DFT results

r2SCAN+rVV10 run on Ba(PF6)2 (P1) finished: electron effective mass along a direction 3° from [100] = 0.61 m_e, effective electron mass at 8° to the b* axis = 0.72 m_e, effective electron mass at 3° to the ab-plane normal = 0.97 m_e
DFT-r2SCAN run on TaSnGaO6 (P-31c, No. 163) finished: in-plane electron effective mass m*_ab = 0.87 m_e, effective mass of electrons along the crystallographic c axis = 0.72 m_e
r2SCAN+rVV10 run on PuTm2Rb3S6 (C2/m, No. 12) finished: electron effective mass along a direction 7° from [100] = 9.2 m_e, electron effective mass along b = 15 m_e
r2SCAN+rVV10 run on C16H14N4O (P21) finished: electron effective mass along a direction 4° from [100] = 2.5 m_e, electron effective mass along b = 4.0 m_e, effective electron mass at 4° to the ab-plane normal = 27 m_e
DFT-r2SCAN run on MoSb2O6 (P-1, No. 2) finished: effective electron mass at 15° to the [110] direction = 0.76 m_e, effective electron mass at 16° to the [1−10] direction = 1.3 m_e
r2SCAN+rVV10 run on PuHgTl2S4 (P2/m, No. 10) finished: m_e* along [10−1] = 9.1 m_e, effective electron mass at 9° to the [101] direction = 30 m_e, electron effective mass along b = 33 m_e
r2SCAN+U+rVV10 run on Mn2AgCs3Br8 (P-3m1, No. 164) finished: in-plane electron effective mass m*_ab = 0.47 m_e, effective mass of electrons along the crystallographic c axis = 0.63 m_e
r2SCAN+U run on Fe3LaCa2O8 (Pmc2_1, No. 26) finished: effective mass of electrons along the crystallographic c axis = 5.0 m_e
DFT-r2SCAN run on Mo3NaRbO10 (Pnma, No. 62) finished: electron effective mass along b = 0.78 m_e
r2SCAN+rVV10 run on Ba10N5Cl4F (R-3m, No. 166) finished: in-plane electron effective mass m*_ab = 0.61 m_e, effective mass of electrons along the crystallographic c axis = 4.8 m_e
DFT-r2SCAN run on Ta2Sn2Pb4O13 (Imm2, No. 44) finished: conduction-band effective mass along a = 0.33 m_e, electron effective mass along b = 0.37 m_e, effective mass of electrons along the crystallographic c axis = 0.38 m_e
DFT-r2SCAN run on Zn3B7O13Cl boracite finished: in-plane electron effective mass m*_ab = 0.58 m_e, effective mass of electrons along the crystallographic c axis = 0.65 m_e
r2SCAN+rVV10 run on Rb3K3CaBr8 (R-3m) finished: in-plane electron effective mass m*_ab = 0.42 m_e, effective mass of electrons along the crystallographic c axis = 0.41 m_e
r2SCAN+rVV10 run on C3H16N2O8P2 (C2/c, No. 15) finished: electron effective mass along b = 0.66 m_e, m_e* (15° from [001]) = 0.78 m_e, effective mass of conduction electrons along a direction inclined 15° to the reciprocal lattice vector a* = 1.0 m_e
r2SCAN+rVV10 run on C12H14O4S3 (P-1) finished: effective electron mass at 4° to the [11−1] direction = 2.9 m_e, effective electron mass at 31° to the [101] direction = 6.0 m_e, effective electron mass at 21° to the [1−1−1] direction = 35 m_e
DFT-r2SCAN run on TlF3 (Pnma) finished: electron effective mass along b = 0.32 m_e, conduction-band effective mass along a = 0.32 m_e, effective mass of electrons along the crystallographic c axis = 0.33 m_e
DFT-r2SCAN run on CaAsO3 (P1, No. 1) finished: effective electron mass at 4° to the [011] direction = 0.74 m_e, effective electron mass at 14° to the [101] direction = 5.3 m_e, effective electron mass at 7° to the [110] direction = 11 m_e
r2SCAN+rVV10 run on ZnCs4Sb2 (R-3m, No. 166) finished: in-plane electron effective mass m*_ab = 0.33 m_e, effective mass of electrons along the crystallographic c axis = 0.27 m_e
r2SCAN+rVV10 run on NpTl2NaCl6 (C2/m, No. 12) finished: electron effective mass along a direction 5° from [100] = 6.2 m_e, electron effective mass along b = 11 m_e, effective electron mass at 5° to the ab-plane normal = 18 m_e
DFT-r2SCAN run on Ru3Nb2Ge2 (R3m, No. 160) finished: in-plane electron effective mass m*_ab = 0.36 m_e, effective mass of electrons along the crystallographic c axis = 0.26 m_e
r2SCAN+rVV10 run on Bi2CaSe4 (Cmcm, No. 63) finished: conduction-band effective mass along a = 0.13 m_e, electron effective mass along b = 0.23 m_e, effective mass of electrons along the crystallographic c axis = 0.83 m_e
r2SCAN+U run on FeRbF4 (P4/mmm, No. 123) finished: in-plane electron effective mass m*_ab = 34 m_e
r2SCAN+rVV10 run on C13H18N2O (P2_1, No. 4) finished: electron effective mass along b = 2.1 m_e, effective mass of conduction electrons along a direction inclined 3° to the reciprocal lattice vector a* = 3.8 m_e, m_e* (3° from [001]) = 12 m_e
r2SCAN+rVV10 run on C4H2Ag2O4 (P2_1/c, No. 14) finished: effective electron mass at 11° to the ab-plane normal = 0.92 m_e, electron effective mass along b = 1.6 m_e, electron effective mass along a direction 11° from [100] = 7.1 m_e